First-principles data

At the ωB97M-V//ωB97X-D3(BJ) level, gaseous SnBr4 (name: tin tetrabromide) shows an energy of the optimised cation relative to the vertically ionised molecule of -0.82 eV and a ΔE for anion relaxation from the neutral equilibrium structure of -0.97 eV.
At the ωB97M-V//ωB97X-D3(BJ) level, gaseous HfCp(OH)3 (name: (cyclopentadienyl)trihydroxohafnium) shows an energy of the optimised cation relative to the vertically ionised molecule of -0.77 eV.
At the ωB97M-V//ωB97X-D3(BJ) level, gaseous CuCp(PMe3) (name: (cyclopentadienyl)(trimethylphosphine)copper) shows an energy of the optimised cation relative to the vertically ionised molecule of -0.18 eV.
According to ωB97M-V//ωB97X-D3(BJ), gaseous GaCl(OH2) (name: aquachlorogallium) has an energy of the optimised cation relative to the vertically ionised molecule of -0.72 eV.
According to ωB97M-V//ωB97X-D3(BJ), gaseous Ru(NMe2)2 (name: bis(dimethylamido)ruthenium) has an energy of the optimised cation relative to the vertically ionised molecule of -0.24 eV.
According to ωB97M-V//ωB97X-D3(BJ), gaseous FeCl2 (name: iron dichloride) has an energy of the optimised cation relative to the vertically ionised molecule of -0.18 eV and a ΔE for anion relaxation from the neutral equilibrium structure of -0.03 eV.
At the ωB97M-V//ωB97X-D3(BJ) level, gaseous RhH(chd) (name: (1,3-cyclohexadiene)hydridorhodium) shows a ΔE$_{relax}$ (cation, neutral geometry → rearranged cation geometry) of -1.07 eV and a ΔE for anion relaxation from the neutral equilibrium structure of -0.31 eV.
According to ωB97M-V//ωB97X-D3(BJ), gaseous Mg(NH2)(NEtMe) (name: amido(ethylmethylamido)magnesium) has an energy of the optimised cation relative to the vertically ionised molecule of -0.24 eV.